Simulation summary

MoSeS, free-standing 2D crystal by GFN1-xTB (tight binding) (remark: doubtful: the cell and its end members may not have kept one structure) -> alloy formation energy referenced to the corresponding MoS2 and MoSe2 sheets -14.53 meV atom⁻¹